## organosilicate glass (SiCOH) with 25% of the bridging O atoms replaced by CH2 (Si32C16O48H32 supercell), reaction Si-C + HCl → Si-Cl + H-C of one molecule with one Si-C bond, pre-reaction complex at one 1.87 Å Si–C bond chosen for a low-energy transition state, attacked Si bonded to 2 O and 2 C, leaving C bonded to 2 H and 2 Si at 109°, 110° and 111° to that bond
r2SCAN+rVV10 results
remark: the glass is a bond-switching model
Bader charge on the attacked Si atom: 3.04 e
Bader charge of the leaving carbon: -1.44 e
Bader charge of the molecule-derived Cl: -0.39 e
Bader charge on the transferred H atom: 0.37 e